Simulation summary

crystal  symmetry  theory  remark  result
Ca$_{2}$PtHgAs$_{2}$  Pmmn  r2SCAN+rVV10  -  theoretical density 7.66 g/cm³; crystal binding energy relative to isolated atoms 3.85 eV per atom; N(E$_{F}$) 0.029 per eV per atom
Sr$_{3}$VO$_{6}$(111) slab  Cmc2$_{1}$  DFT-r2SCAN  may be polar  surface energy γ 0.64 J m⁻²